First-principles data

| Formula | Space group | Case | Functional | Remark | Defect formation energy [eV] |
|---|---|---|---|---|---|
| ordered Hf0.5Zr2Ti0.5Si2 | #83 | neutral antisite Ti on the Zr sublattice (Ti_Zr), 30-atom cell, from the pure elements | GGA-PBEsol | - | 0.50 |
| SiO2 | P1 | neutral C interstitial, 24-atom cell, O-rich | r²SCAN | - | 4.31 |
| ordered InAs0.25Sb0.75 | #121 | neutral In vacancy (V_In), 32-atom cell, from the pure elements | LDA | doubtful: it includes the strain energy of another functional's geometry | 2.71 |
| Y2Sc2GaN5 | R-3m | neutral N vacancy (next to 6 Y), 30-atom cell, from the pure elements | MACE-MPA-0 (machine-learned potential) | - | 3.36 |
| Y3Si4 | Cmcm | neutral Y interstitial, 28-atom cell, Si-rich | r²SCAN | - | 4.25 |
| WNb5C2N4 | #44 | neutral N vacancy (V_N) (next to 6 Nb), 24-atom cell, from the pure elements | BEEF-vdW | doubtful: it includes the strain energy of another functional's geometry | 3.64 |
| SnTi3H | #221 | neutral antisite Sn on the Ti sublattice (Sn_Ti), 35-atom cell, from the pure elements | PET-OMAD-S (machine-learned potential) | - | 0.97 |
| Fe5Ni3B4 | Amm2 | neutral Fe vacancy (site 4 of 4), 36-atom cell, from the pure elements | PET-OMat-S (machine-learned potential) | - | 1.88 |
| AlSc4Y3N8 | #3 | neutral N vacancy (V_N) (next to 1 Al, 2 Sc and 3 Y), 32-atom cell, from the pure elements | GGA-PBEsol | doubtful | 3.13 |
| WPt6Zn | P4/mmm | neutral Zn vacancy, 32-atom cell, from the pure elements | GGA-PBEsol | - | 1.90 |
| Pt4SSe2Te5 | P3m1 | neutral Pt vacancy (site 2 of 4), 36-atom cell, from the pure elements | rVV10 | - | 1.69 |
| IrTi3 | #225 | neutral Ti vacancy (V_Ti) (next to 8 Ti), 32-atom cell, Ir-rich | GGA-PBEsol | - | 0.05 |
| Ta3ZrCa3N8 | #166 | neutral Ca vacancy (V_Ca), 30-atom cell, from the pure elements | r²SCAN | - | 2.66 |
| Ti3In | Fm-3m | neutral Ti-on-In antisite, 32-atom cell, Ti-rich | PET-OMat-S (machine-learned potential) | - | 0.11 |
| CdZn3Te4 | P1 | neutral Zn-on-Cd antisite, 32-atom cell, from the pure elements | r²SCAN | - | -0.05 |
| SnCdPbS3 | #156 | neutral antisite S on the Pb sublattice (S_Pb), 24-atom cell, from the pure elements | SCAN | doubtful: it includes the strain energy of another functional's geometry | 1.52 |
| Sn3Zr2Se10 | #12 | neutral Zr self-interstitial (Zr_i), 30-atom cell, from the pure elements | r2SCAN+D3(BJ) | - | -2.67 |
| HfGe2SiO8 | #12 | neutral Ge vacancy (V_Ge), 24-atom cell, from the pure elements | HSE | - | 11.36 |
| Al4Ga3Ba2Ge | #115 | neutral Ga vacancy (V_Ga) (4-fold site), 40-atom cell, from the pure elements | HSE | doubtful: it includes the strain energy of another functional's geometry | 1.20 |
| CuPd6Nb | #123 | neutral Nb vacancy (V_Nb), 32-atom cell, from the pure elements | optB88-vdW | doubtful: it includes the strain energy of another functional's geometry | 3.08 |
| CuPt2Y3Mg3 | #157 | neutral Pt vacancy (V_Pt), 27-atom cell, from the pure elements | r²SCAN | - | 3.14 |
| In2Hf6N | #225 | neutral Hf vacancy (V_Hf), 36-atom cell, from the pure elements | GGA-PBEsol | - | 2.24 |
| titanium(IV) telluride | #166 | neutral Te vacancy (V_Te), 36-atom cell, Ti-rich | HSE06+D3(BJ) | doubtful: it includes the strain energy of another functional's geometry | 1.59 |
| Zr2Mn2CGe2 | #139 | neutral C vacancy (V_C), 35-atom cell, from the pure elements | PET-OMat-S (machine-learned potential) | - | 0.23 |